Calculated properties

- zirconium selenide (Zr3Se4) (C2/m), (110) slab, 10.4 Å thick film: HSE06 work function φ 4.12 eV
- Y3PS2 (P-3m1), (11-20) slab, 3.9 Å thick film: r2SCAN work function φ 2.63 eV
- intermetallic Hf2In5, thin film exposing the (100) face, approx. thickness 10 Å, Mg instead of the outermost In: PBEsol work function φ 3.70 eV
- intermetallic Ti3Ir2Pt, thin film exposing the (101) face, film thickness ca. 11 Å, Miller indices {301} in the underlying tetragonal lattice, Ni substitution at the outermost Ir positions: vdW-DF2 work function φ 4.65 eV